At the PBEsol level, perovskite-type GdScO₃ ((111)-oriented film under 0% biaxial strain, space group P21/c, pseudocubic setting with a ≤ b ≤ c) (remark: the same calculation in PBEsol on the r2SCAN+rVV10 structure missed its lab check; functionals give different space groups) shows an ε_∞ along a of 4.66, an electronic dielectric constant ε_∞ along b of 4.95 and a cc component of the high-frequency dielectric tensor ε_∞ of 4.95.